DFT results

r2SCAN+rVV10 predicts that antipolar orthorhombic Pbca ZrO$_2$ with a calcium cation fraction of 3.12% and a compensating oxygen-vacancy concentration of 1.56% of O sites (polar-phase (001) in-plane lattice, ε$_∥$ = 0%, this phase in its lowest-energy epitaxial orientation, single quasirandom Zr$_{31}$CaO$_{63}$ supercell) has an effective coordination number of Ca of 6.0, a mean bond length of Ca of 2.309 Å, an effective coordination number of Zr of 6.7, a mean bond length of Zr of 2.149 Å, an effective coordination number of O of 3.4 and a mean bond length of O of 2.150 Å.